## rhombohedral Hg4 Mg1 S4 Se1 (R3m)
MACE-MPA-0 (machine-learned potential) results
atomic volume: 27.1 Å³/atom